Compound & Space group & Theory & Remark & Result \\
\hline
TiTa5 & P21/m, No. 11 & r2SCAN meta-GGA & - & absorption of a small sphere in water (400 to 700 nm) 20 μm²/μm³; absorption of a small sphere in water (700 to 1350 nm) 3.3 μm²/μm³ \\
ZrTi2Ni9 & R3m, No. 160 & r2SCAN meta-GGA & - & plasma frequency 2.22 eV; rms Fermi velocity 2.60 ×10⁵ m/s; resistivity times mean free path 37.7 ×10⁻¹⁶ Ω m²; lowest plasma frequency 2.10 eV; highest plasma frequency 2.44 eV; resistivity times mean free path along best axis 24.5 ×10⁻¹⁶ Ω m² \\
Rb3BiSc2Se6 & C2/m, No. 12 & r2SCAN+rVV10 & - & hole mass (along a) 0.73 m_e; hole mass (along b) 0.89 m_e; hole mass (normal to the ab plane) 13 m_e \\
Cs2Sb & Pnma, No. 62 & r2SCAN+rVV10 shifted to the HSE06 gap & - & refractive index at long wavelengths 2.61; electronic permittivity 6.82; refractive index at 589 nm 3.01; birefringence at long wavelengths 0.260; birefringence at 589 nm 0.327; onset of direct absorption at 1 per μm 1.10 eV \\
NaLuPd6O8 & Pm-3, No. 200 & r2SCAN meta-GGA & - & field gradient Vzz (Na) 0.00 ×10²¹ V/m²; field gradient Vzz (Lu) 0.00 ×10²¹ V/m²; field gradient Vzz (O) -11.3 ×10²¹ V/m²; field gradient's asymmetry (O) 0.00; quadrupole coupling size (O) 6.98 MHz; highest NQR line (O) 2.10 MHz \\
YSc3C2Te2 & P3m1, No. 156 & r2SCAN meta-GGA & - & shear modulus 64.0 GPa; Young's modulus 159 GPa; Poisson ratio 0.24; density 5.41 g/cm³; hydrostatic bulk modulus 102 GPa; universal anisotropy index 0.09 \\
Er3CrS6 & Pnnm, No. 58 & r2SCAN meta-GGA & - & electron effective mass 0.46 m_e \\
NdYCl3 & C2/m, No. 12 & r2SCAN+rVV10 & - & electron density of states mass 4.4 m_e; effective density of conduction states at 300 K 2.3e+20 per cm³; distance to the next conduction band 0.05 eV; hole mass 2.3 m_e; hole density of states mass 5.4 m_e; effective density of valence states at 300 K 3.1e+20 per cm³ \\
CoV2F9 & C2, No. 5 & r2SCAN+U & - & states at the Fermi level per eV per atom of its element (Co 3d) 0.002; states at the Fermi level per eV per atom of its element (V 3d) 0.75; states at the Fermi level per eV per atom of its element (F 2p) 0.045 \\
Sc2NiP & P21/m, No. 11 & r2SCAN meta-GGA & metallic, and in good metals electrons carry most of the heat & bulk over shear modulus 1.64; longitudinal sound speed 6.78 km/s; transverse sound speed 3.93 km/s; mean sound speed 4.36 km/s; Debye temperature 507 K; minimum lattice thermal conductivity 1.2 W/(m K) \\
Y8CoIn3 & P63mc, No. 186 & r2SCAN meta-GGA & - & mean Bader charge (Y) 1.29 e; mean Bader charge (Co) -3.07 e; mean Bader charge (In) -2.43 e \\
Y4SbAs2Se & P2/m, No. 10 & r2SCAN+rVV10 & - & states at the Fermi level per eV per atom of its element (Y 4d) 0.36; states at the Fermi level per eV per atom of its element (Sb 5s) 0.002; states at the Fermi level per eV per atom of its element (Sb 5p) 0.086; states at the Fermi level per eV per atom of its element (As 4s) 0.002; states at the Fermi level per eV per atom of its element (As 4p) 0.058; states at the Fermi level per eV per atom of its element (Se 4p) 0.050 \\
CsNa2BSeS2 & Pmmn, No. 59 & r2SCAN+rVV10 & - & distance to the next valence band 0.00 eV \\
C11H11BrO2 & P-1, No. 2 & r2SCAN+rVV10 & - & computed least direct gap 2.91 eV \\
Na2PbNpBr8 & P2/m, No. 10 & r2SCAN+rVV10 & - & energy above hull 51 meV/atom; cohesive energy 3.34 eV/atom; density 4.72 g/cm³; formation energy with spin-orbit coupling -1.479 eV/atom \\
CrAsS4 & C2/m & r2SCAN+rVV10 & - & electron mass within layers 1.0 m_e; electron density of states mass 2.1 m_e; effective density of conduction states at 300 K 7.5e+19 per cm³; distance to the next conduction band of its spin 0.18 eV; hole mass 1.4 m_e; hole mass within layers 1.1 m_e \\
Co5CrO12 & P-1, No. 2 & r2SCAN+U+rVV10 & - & electrons per atom (filled shells, Co 3d) 6.9; band centre from the valence band top (filled shells, Co 3d) -3.73 eV; electrons per atom (filled shells, Cr 3d) 3.9; band centre from the valence band top (filled shells, Cr 3d) -3.07 eV; electrons per atom (filled shells, O 2p) 4.8; band centre from the valence band top (filled shells, O 2p) -3.16 eV \\
PtZn2Ga & C2/m, No. 12 & r2SCAN meta-GGA & - & nearest neighbours (Pt–Zn) 2.49 Å; nearest neighbours (Pt–Ga) 2.57 Å \\
Zr2Te & C2/m, No. 12 & r2SCAN+rVV10 & - & reflectance (450 nm) 41 %; reflectance (550 nm) 43 %; reflectance (633 nm) 46 %; reflectance (650 nm) 47 % \\
Mn6NiRh & P4/mmm & r2SCAN meta-GGA & - & magnetic moment 0.88 μB/atom \\
MgZr4Ir5 & P4/mmm, No. 123 & r2SCAN meta-GGA & - & permittivity at 633 nm (ε1) -1.6; permittivity at 633 nm (ε2) 14 \\
IrCuGaAl & Cmme, No. 67 & r2SCAN meta-GGA & metallic, and in good metals electrons carry most of the heat & electronic thermal conductivity by Wiedemann Franz at 300 K 32 W/(m K); bulk over shear modulus 2.06; longitudinal sound speed 5.38 km/s; transverse sound speed 2.92 km/s; mean sound speed 3.26 km/s; Debye temperature 408 K; minimum lattice thermal conductivity 1.1 W/(m K) \\
Ba2Ni4Ga3Sn & P-4m2, No. 115 & r2SCAN meta-GGA & - & plasma frequency 3.70 eV; rms Fermi velocity 4.07 ×10⁵ m/s; resistivity times mean free path 15.6 ×10⁻¹⁶ Ω m²; lowest plasma frequency 2.13 eV; highest plasma frequency 4.27 eV; resistivity times mean free path along best axis 11.7 ×10⁻¹⁶ Ω m² \\
CaPd9Bi2 & P4/mmm, No. 123 & r2SCAN meta-GGA & - & bulk modulus 131 GPa \\